Simulation summary

FeCoHfSi₂ [I4̄m2], Ga_Co, 1 out of 5
functional: r2SCAN meta-GGA
D(E) averaged from about 0.4 eV below to about 0.4 eV above EF: 0.516 states/eV per atom

KLiS(112̄0) [P6₃/mmc], film thickness 10.4 Å
functional: HSE06 hybrid DFT
ionization potential (IP): 4.88 eV

MgRuCoGe(110) [F4̄3m], film thickness 10.4 Å
functional: r²SCAN+rVV10
D(E) averaged from about 0.2 eV below to about 0.2 eV above EF: 0.722 states/eV per atom

Mn3B2 [P4/mbm], (101) surface, 3.8 Å film
functional: HISS
remark: doubtful
E_vac − EF: 4.27 eV

In₂Al₂N₃As [Pm]
functional: MS0
D(E) averaged from about 0.4 eV below to about 0.4 eV above EF: 0.098 states/eV per atom

TiNb₂Si₂ [P4/mbm], Ge_Si, 1 out of 12
functional: HSE06 hybrid DFT
substitution energy E_sub: 0.57 eV

SrVO3 [R-3m]
functional: r2SCAN meta-GGA
remark: doubtful: the cells may be in different spin or electronic states, so their differences needn't come from the stated change
D(E) averaged from about 0.4 eV below to about 0.4 eV above EF: 0.348 states/eV per atom

Ag₂GaS₃ [Cc]
functional: DFT (PBEsol)
frequency of the lowest Γ-point optical mode (negative values denote imaginary frequencies): 39.44 1/cm

4H-Ag [P6₃/mmc], Sc_Ag (site 2 of 2), 1 out of 36
functional: HSE06 hybrid DFT
remark: doubtful: the k-mesh, or the interpolation on it, may be too coarse
D(E) averaged from about 0.4 eV below to about 0.4 eV above EF: 0.243 states/eV per atom

Ti4Nb2Mo, (001) film, about 12 Å thick ({11-20} on the underlying hexagonal axes)
functional: DFT-LDA
E_vac − EF: 4.18 eV

CaIrAl₆ [P4/mmm]
functional: DFT-LDA
remark: doubtful: it includes the strain energy of another functional's geometry
formation energy per atom: -0.43 eV atom⁻¹

FePd₅Cu₆(001) [Immm], film thickness 5.7 Å
functional: r2SCAN meta-GGA
D(E) averaged from about 0.2 eV below to about 0.2 eV above EF: 0.590 states/eV per atom
spin polarisation of the electronic states near the Fermi level: -39.01 %
largest atomic spin magnetic moment: 3.386 μB

RhPdAs, (100) slab, ~8 Å thick, indexed on the ordered crystal's axes, outermost Rh replaced by Ir
functional: r2SCAN meta-GGA
E_vac − EF: 4.95 eV

Y₂Co₅Ni₅ [Pmmm], Pt_Ni (next to 4 Co and 4 Ni), 1 out of 10
functional: PBEsol+DMFT
largest screened d-shell local moment in the paramagnetic phase: 0.870 μB
largest instantaneous d-electron local moment: 1.627 μB

Mo₃S₃SeTe₂ [Cm]
functional: HSE06+D3
electron effective mass: 0.69 m_0

Cr₄VTe₈ [P3̄m1]
functional: DFT (PBEsol)
lattice constant a: 7.750 Å
c: 5.900 Å